Calculations on the reaction OH* + aniline → NHPh* + H2O on α-cristobalite SiO2(101) with 4.9 single silanols per nm² (1.63 nm² cell, gas at 10 Pa) with transition-state theory on HSE06-D3(BJ)//r²SCAN+rVV10 (remark: not checked against measurements) yield an Arrhenius-form activation energy for release of the gaseous product from the surface at 250 °C of 0.48 eV and a base-10 logarithm of the product desorption rate constant in s⁻¹ at 250 °C of 11.5.
With rev-vdW-DF2//r²SCAN+rVV10, we obtain for the reaction O-H* + MoOCl4 → O-MoOCl3* + HCl on amorphous RuO₂ film on Ru(0001) bearing 3.8 OH/nm² (model of the native oxide on Ru) (1.57 nm² surface unit cell) (remark: not checked against measurements; its electronic state is in doubt; one patch of a glass that a learned potential made; other bonds change too) an E(adsorbed products) − E(separated reactants) of -1.61 eV, an E(separated products) − E(separated reactants) of -1.15 eV and a desorption energy of the gaseous by-product of 0.46 eV.
Calculations on the gas-phase dissociative electron attachment e⁻ + GeMeCl2 → GeCl2 + CH3⁻ with B2GP-PLYP-D3(BJ)//ωB97X-D3(BJ) (remark: not checked against measurements) yield an E_th (thermochemical, 0 K) of 1.29 eV.
With RPBE ΔSCF on r²SCAN+rVV10 geometries, we obtain for an F atom (bonded to W) of intact adsorbed WF6 on clean RuAl(110) (coverage 1.00 × 10¹⁴ cm⁻²) (remark: its lab check passed, but had no case like this; partly dissociated, with a bond stretched by over 18%; at best metastable, as a reacted form is lower) a F 1s BE (vs. E_F, one-point calibration to experiment) of 683.66 eV.
With HSE06, we obtain for vanadium at a substitutional site in C (#227) (most stable configuration of each charge state) a transition level ε(+/0) measured from the VBM of 1.36 eV, a ∂(ε(+1/0) − E_VBM)/∂P of 8 meV/GPa and a pressure coefficient of the (+1/0) transition level relative to the conduction band, as depth below the CBM of -3 meV/GPa.
With ωB97M-V//ωB97X-D3(BJ), we obtain for gaseous Y(SMe)3 (name: tris(methanethiolato)yttrium) a change in cation energy upon geometry optimization from the neutral structure of -0.86 eV and an energy change of the anion on relaxation from the neutral geometry of -0.13 eV.
With HSE06, we obtain for wurtzite ZnO with 75% Mg on the cation sublattice (fully relaxed Mg₃₆Zn₁₂O₄₈ supercell, one special quasi-random structure) (remark: not checked against measurements) an a-axis lattice parameter of 3.269 Å and a cell length c of 5.113 Å.
With PBEsol, we obtain for the clean m-HfO₂(-111) surface with an adsorbed Rh_2 cluster (most stable configuration found, no reaction with the surface) (remark: the same calculation in r2SCAN+rVV10 missed its lab check; rests on an intact structure that is metastable against reacting with the surface) a binding energy per atom relative to isolated adatoms (positive = bound) of 0.83 eV and an energy to remove one atom from the cluster as an isolated adatom of 1.66 eV.